DFT results

Within scalar-relativistic Hartree-Fock, an isolated system of one neutral titanium atom and one neutral lanthanum atom (lowest electronic state found, head-on collision, by centre-of-mass energy) (remark: not checked against measurements) is found to have a closest-approach distance at 3000 eV of 0.4347 Å.